tetragonal CsTlF₃ (space group I4/m, no. 87) by r²SCAN+rVV10 -> atomic volume 21 Å³ per atom
monoclinic LuY(BO₃)₂ (space group P2₁, no. 4) by PBE -> magnetic moment per atom 0.0 μB/atom
RbNaPbTe2 (space group I-4m2) by HSEsol -> theoretical direct band gap 1.19 eV, volumetric mass density 4.88 g/cc, E_hull (compound itself excluded from the hull) 99 meV atom⁻¹
tetragonal Li₆Ba₁₀W₅O₂₈ (space group I4̄, no. 82) by HSE06 -> formation energy from the elements -2.5 eV/atom
rhombohedral SrHfP₂ (space group R3̄m, no. 166) by r²SCAN+rVV10 -> volumetric mass density 6.05 g/cc, E_hull (compound itself excluded from the hull) -54 meV atom⁻¹, atomisation energy per atom 5.34 eV/atom, total density of states (TDOS) at EF 0.10 per eV per atom
rhombohedral Ni₃Hg₂S₂ (space group R3̄m, no. 166) by r²SCAN -> atomic volume 17 Å³ per atom
monoclinic Cr(BF₄)F (space group C2, no. 5) by r²SCAN+rVV10 -> atomic volume 11 Å³ per atom
NaV2WO8 (space group P2) by r²SCAN+U -> theoretical energy band gap 0.6 eV